r²SCAN+rVV10 run on isolated slab with 6 metal-atom layers built from bulk ferroelectric Pca21 ZrO2 in the (001) orientation, polar axis along c, clean surfaces, labeled by the as-cut polarization (remark: this method missed its lab check; the film left that phase as it relaxed, and what it became depends on the search) finished: deviation of the cation interplanar spacing d_1,2 from its bulk value (planes indexed from the surface with positive polarization charge) = 7.7 %, deviation of the cation interplanar spacing d_2,3 from its bulk value (planes indexed from the surface with positive polarization charge) = 3.0 %, deviation of the cation interplanar spacing d_3,4 from its bulk value (planes indexed from the surface with positive polarization charge) = 4.1 %, deviation of the cation interplanar spacing d_4,5 from its bulk value (planes indexed from the surface with positive polarization charge) = 2.1 %, deviation of the cation interplanar spacing d_5,6 from its bulk value (planes indexed from the surface with positive polarization charge) = 7.8 %
r²SCAN+rVV10 run on m-Hf0.5Zr0.5O2 (001) slab in vacuum (P21/c, 2 cation layers), alternating Hf/Zr atomic layers, clean surfaces (remark: this method missed its lab check; it may have no barrier to the lower form; only metastable) finished: deviation of the cation interplanar spacing d_1,2 from its bulk value (planes indexed from the higher-vacuum-level surface) = 0.7 %
r²SCAN+rVV10 run on substrate-free HfO2 film 5 cation layers thick, cut parallel to the (101) plane of the tetragonal P42/nmc crystal, hkl in the 3.6 × 3.6 × 5.2 Å cell setting, 2×1 surface supercell, pristine surfaces (remark: this method missed its lab check) finished: Δd_1,2/d_bulk (cation layers counted from the surface, average of both surfaces) = -1.9 %, Δd_2,3/d_bulk (cation layers counted from the surface, average of both surfaces) = -0.3 %